Task: estimate the DFT (PBEsol) result for the (100) surface plane of EuAgSeF [P4/nmm, No. 129] (film 10.2 angstroms in thickness).
Answer: E_surf 0.76 J/m²

Task: estimate the DFT (PBEsol) result for the F_N defect in La3B2N4 [Immm, No. 71] (1 of 16 replaced).
Answer: electronic DOS in a window of about ±0.4 eV centered on the Fermi energy 0.172 states/eV per atom

Task: estimate the SOGGA result for Cd substituting for Al (next to 10 Al and 3 Co) in Co2Al5 [P63/mmc] (1 in 20).
Answer: electronic DOS in a window of about ±0.4 eV centered on the Fermi energy 0.376 states/eV per atom

Task: estimate the r2SCAN meta-GGA result for the (010) surface plane of cobalt nickel selenide CoNi2Se4 [C2/m, No. 12] (film 9.0 angstroms in thickness).
Answer: E_vac − EF 5.13 eV

Task: estimate the DFT-LDA result for In4B4P2SbAs5 [I-42m, No. 121] (remark: doubtful: it includes the strain energy of another functional's geometry).
Answer: ΔH_mix relative to In2B2PSb3 (P-4m2) and In2B2PAs3 (P-4m2) -5.144 meV per atom

Task: estimate the DFT (PBEsol) result for the Sb_Se defect in PdSe2O5 [C2/c, No. 15] (1 of 8 replaced).
Answer: calculated largest spacing between adjacent energy levels near the Fermi level 0.818 eV and calculated E_gap (HOMO-LUMO) 0.054 eV

Task: estimate the r2SCAN meta-GGA result for the (010) surface plane of CdHg2S2Se [Cmc2_1, No. 36] (film 3.6 angstroms in thickness).
Answer: CBM depth below vacuum 4.17 eV

Q: What does PET-OMAD-S (machine-learned potential) give for the Pb_Al defect (site 6 of 6) in Ga2Al6N7P [P3m1, No. 156] (1 of 18 replaced)?
A: The ΔE_sub is 5.69 eV.